Mn2IrO6 [Pnnm] by r2SCAN+U -> Mn magnetic moment 2.91 μB, Ir magnetic moment -0.56 μB
K2PaI2Br4 [C2/m, monoclinic] by r2SCAN+rVV10 -> Pa magnetic moment 0.97 μB
AgCu2SiF8 [P-1, triclinic] by r2SCAN+U -> Cu magnetic moment 0.41 μB
uranium gold antimonide (UAuSb2) [P4/nmm, tetragonal] by r²SCAN -> U magnetic moment 2.54 μB